Simulation summary

Compound & Space group & Method & States at the Fermi level per eV per atom of its element (Cr 3d) & States at the Fermi level per eV per atom of its element (Fe 3d) & States at the Fermi level per eV per atom of its element (Rh 4d) \\
\hline
CrFeRh & I4mm & r²SCAN & 0.21 & 0.11 & 0.14 \\